Computed values

r2SCAN+rVV10 predicts that Pd2IrTe6 (P-31m) has a lightness (L*) of 81, a CIE 1976 a* coordinate of 2, a b* (CIELAB color) of -2 and a chroma (C*ab) of 3. r2SCAN+rVV10 gives Tb10B2Br15 (P-1) a lightness (L*) of 54, a CIE 1976 a* coordinate of -2, a b* (CIELAB color) of 10 and a chroma (C*ab) of 10. DFT (r2SCAN) gives LuTc4Ge2 (Cmmm) a lightness (L*) of 77, a CIE 1976 a* coordinate of 1, a b* (CIELAB color) of -4 and a chroma (C*ab) of 4. DFT (r2SCAN) predicts that Zr7Co2Pt2 (Imm2) has a lightness (L*) of 79, a CIE 1976 a* coordinate of 2, a b* (CIELAB color) of 2 and a chroma (C*ab) of 3. DFT (r2SCAN) predicts that Hf2Ni2Cu3 (C2/m) has a lightness (L*) of 78, a CIE 1976 a* coordinate of 1, a b* (CIELAB color) of 2 and a chroma (C*ab) of 2. DFT (r2SCAN) predicts that NbCo8 (I4/mmm) has a lightness (L*) of 82, a CIE 1976 a* coordinate of 1, a b* (CIELAB color) of 0.00 and a chroma (C*ab) of 1. DFT (r2SCAN) gives SrAg4In4 (I4/m) a lightness (L*) of 89, a CIE 1976 a* coordinate of -2, a b* (CIELAB color) of -1 and a chroma (C*ab) of 2. DFT (r2SCAN) gives Ti2NbCu2Zn5 (P4/mbm) a lightness (L*) of 80, a CIE 1976 a* coordinate of 1, a b* (CIELAB color) of 3 and a chroma (C*ab) of 3.